Calculated properties

TaLaON2 (No. 46)
functional: r2SCAN+rVV10
enthalpy of formation: -2.32 eV per atom

Ca5P3 (No. 63)
functional: r2SCAN+rVV10
enthalpy of formation: -1.14 eV per atom

Be4Si2BPN8 (P1)
functional: DFT (r2SCAN)
enthalpy of formation: -1.27 eV per atom

C3Sb4 (No. 215)
functional: r2SCAN+rVV10
enthalpy of formation: 0.99 eV per atom

MnO (No. 194)
functional: r2SCAN+U
enthalpy of formation: -1.93 eV per atom
expt.: MnO (cubic, Fm-3m): formation enthalpy = -385 kJ/mol (298 K)

VSbF8 (No. 12)
functional: r2SCAN+rVV10
enthalpy of formation: -2.71 eV per atom

Al3CoPa2 (No. 194)
functional: DFT (r2SCAN)
enthalpy of formation: -0.33 eV per atom

Mo9Si (No. 2)
functional: DFT (r2SCAN)
enthalpy of formation: 0.00 eV per atom

Hf3O4H4 (No. 11)
functional: DFT (r2SCAN)
enthalpy of formation: -2.22 eV per atom

Hf2PtS5 (No. 12)
functional: r2SCAN+rVV10
enthalpy of formation: -1.45 eV per atom

Ta4Hf8C7N4 (No. 156)
functional: DFT (r2SCAN)
enthalpy of formation: -1.27 eV per atom

CuRhRaH6 (No. 176)
functional: r2SCAN+rVV10
enthalpy of formation: -0.37 eV per atom